Li2InPb [Fm-3m]; GGA-PBE; calculated density 6.618 g/cc; mean nearest-neighbour distance 3.014 Å; lattice parameter a 6.960 Å; avg. NN distance at the In site (8 neighbors) 3.014 Å
rock-salt MgO, under biaxial strain of -1.2% in the (111) plane; GGA-PBE; lattice parameter a 4.219 Å; calculated density 3.566 g/cc; mean nearest-neighbour distance 2.109 Å; minimum first-shell distance around Mg 2.109 Å; longest Mg bond length in the first coordination shell 2.109 Å; lattice strain perpendicular to the (111) planes 0.397 % [expt.: unstrained MgO (Fm-3m): a = 4.211 Å (powder, 294 K, Debye-Scherrer X-ray diffraction), density = 3.5 g/cm³ (theoretical density)]
half-Heusler NbFeSb; GGA-PBE; incompressibility 165 GPa
ThPb2 [P4/nmm]; r²SCAN+SOC; volume per atom 31.0 Å^3/atom
ordered Si0.5Sn0.5 [Pmma], under biaxial strain of -1.2% in the (100) plane; PET-MAD-S 1.6 (machine-learned potential); lowest optical phonon frequency at Γ (imaginary shown as negative) 75.82 cm^-1
Li4Au2GaPb [R3m]; GGA-PBE; density of states within about 0.2 eV of the Fermi energy 0.291 states/eV per atom
WCoAs [P4/nmm], in the unit cell of MnCoAs; LDA; computed energy gap 0.00 eV
Ca2CoAg [P4/mmm]; GGA-PBEsol; ΔE_f 0.13 eV atom⁻¹